## gas-phase reaction Ge(NH2)2(NMe2)2 → Ge(NH2)(NMe2)2 + NH2
r2SCAN-D4//PBE0-D3(BJ) results
remark: not checked against measurements
bond dissociation enthalpy at 298 K: 325.1 kJ mol⁻¹